Calculated properties

YGa3N4 in Cm
functional: r2SCAN+rVV10
E_f: -0.8 eV/atom

Ra3Te2O9 in P63/mmc, K on Ra's site
functional: the study of a defect (r2SCAN, against HSE06's band edges, with one trapped carrier's self-interaction removed)
defect formation energy at mid-gap under the most favorable growth conditions: 0.57 eV

Sc₃P₂Se in P-3m1
functional: r²SCAN
ρ: 3.95 g/cm³
decomposition energy (negative if stable): 9 meV atom⁻¹
crystal binding energy relative to isolated atoms: 5.38 eV/atom
density of states at the Fermi level: 0.24 per eV per atom

CoPd3Si8 in Pm-3m, (221) surface, no spin
functional: r²SCAN
E_surf: 1.0 J m⁻²

CuPdO₂ (copper palladium oxide) in P4₂/mmc
functional: r²SCAN
max. atomic moment: 0.55 Bohr magnetons
saturation magnetic polarisation Js: 0.00 T
energy change from FM to the most stable non-FM ordering: -76 meV per magnetic atom

half-Heusler LiZnSb(110) slab
functional: r²SCAN
E_vac − E_VBM: 4.0 eV

Zr₄WMo₇O₃₂ (zirconium tungsten molybdenum oxide) in P1, (110) facet
functional: r²SCAN
E_surf: 0.7 J m⁻²

Ti2CuN in P63/mmc
functional: r2SCAN, harmonic
lowest optical phonon frequency ω_opt(Γ) in r2SCAN (< 0 if imaginary): 46 cm^-1
max. phonon frequency at q = 0 (r2SCAN, without NAC): 591 cm^-1
lowest cell-doubling phonon frequency (r2SCAN, negative if imaginary): 30 cm^-1
r2SCAN most negative phonon frequency (0 if no imaginary modes): 0 cm^-1
maximum phonon frequency (r2SCAN): 615 cm^-1
⟨ωph⟩ (r2SCAN): 301 cm^-1

Ni₂PtSi (nickel platinum silicide) in P4/mbm
functional: r²SCAN
E_f: -0.5 eV/atom

Mo2SbS2 in P21/m
functional: GGA-PBEsol
bulk modulus B0: 91 GPa

RbTl₃O₅ (rubidium thallium oxide) in Pnma
functional: HSE
calculated Eg^dir: 1.16 eV

Cu₃O₂F₂ in P2₁/c
functional: r²SCAN
V/N: 11 Å³/atom